{"formula": "hexagonal intermetallic La6RuBi2", "sg": "P-62m", "xc": "r²SCAN+rVV10", "density [g/cm³]": 7.84, "energy above competing phases [meV/atom]": 52, "cohesive energy [eV/atom]": 4.81, "states at Fermi level [per eV per atom]": 0.75}
{"formula": "monoclinic yttrium tantalum nitride YTa3N6", "sg": "P21/m", "case": "(201) surface plane", "xc": "DFT (r2SCAN)", "work function [eV]": 5.42}